The initial uptake of tricarbonyl(trimethylenemethane)ruthenium after the inhibitor trimethoxy(propyl)silane (100 Pa; a layer with a one-molecule gap in each cell wherever it stays) on H-terminated Si(100)-(2×1) (one H per dimer atom) vs. a-SiO2 (4.1 OH/nm²) (precursor at 10 Pa) was studied in transition-state theory on rev-vdW-DF2//r2SCAN+rVV10 (no better than guessing on published processes) (remark: this method missed its lab check on sticking probabilities; first steps on ideal surfaces, not a film's selectivity; one patch of a glass that a learned potential made; the reference surface relaxed to a lower form; the slab has a lower form; this approach missed its lab check on selectivity; uptake on H-terminated Si is rough), where its base-10 logarithm of the ratio of uptake rates on H-passivated Si versus SiO2 at 150 °C equals -8.9.